compound  system  method  remark  polar displacement of the cations relative to the anions in the film's middle (in-plane magnitude) [Å]  polar displacement of the cations relative to the anions in the film's middle (out-of-plane magnitude) [Å]
M-phase (P21/c) ZrO2 (010) film with 6 layers of metal ions and vacuum on both sides  adsorbate: O as peroxide, atoms added per face per cell: 1, cell area: 27 Å²  r²SCAN+rVV10  not checked against measurements  0.046  0.000